First-principles data

orthorhombic Al2Co3PtRh2 (Pmmm, no. 47)
functional: r2SCAN+rVV10
mean density of states in a window of roughly ±0.2 eV centred on EF: 0.453 states/eV per atom
degree of spin polarisation around EF: -50.71 %
largest single-site spin moment (m_max): 1.999 μB

HgMnF6 (C2/m)
functional: SCAN+rVV10
formation energy: -2.27 eV/atom

Pt2PdFe3 (P3m1)
functional: DFT-r2SCAN
compression modulus: 202 GPa

cubic SrSnO3 (Pm-3m), -1.5% biaxial strain in the (111) plane
functional: SG4
strain energy per atom: 5.915 meV per atom
⟨σ∥⟩ (tension positive): -4.540 GPa

trigonal GePb4Sn (P-3m1, no. 164), at 1 gigapascals
functional: DFT-r2SCAN
volumetric change: -2.677 %

orthorhombic Pd3Pt3V2 (Pmmm, no. 47)
functional: SevenNet-0 (machine-learned potential)
compression modulus: 206 GPa

trigonal SSe2Zn3 (P3m1, no. 156)
functional: DFT-r2SCAN
formation energy: -0.88 eV/atom

triclinic AuClI2Rb4 (P-1, no. 2)
functional: DFT-r2SCAN
V/N: 45.2 Å³ per atom

rhombohedral CoGe2NiSi2 (R3m, no. 160), +1% (0001) biaxial strain
functional: PET-OMat-S (machine-learned potential)
strain energy per atom: 1.306 meV per atom
⟨σ∥⟩ (tension positive): 1.565 GPa

orthorhombic As2La4PSb (Cmmm, no. 65), -0.75% (001) biaxial strain
functional: DFT-PBEsol
mean density of states in a window of roughly ±0.2 eV centred on EF: 0.132 states/eV per atom
strain energy per atom: 1.387 meV per atom
⟨σ∥⟩ (tension positive): -0.997 GPa

triclinic BrClFr5I3 (P-1, no. 2), P1 chemical order, 42% hetero-pairs
functional: PET-MAD-S 1.6 (machine-learned potential)
V/N: 55.3 Å³ per atom

Pt2NiAl3 (Ibam)
functional: DFT-r2SCAN
V/N: 16.4 Å³ per atom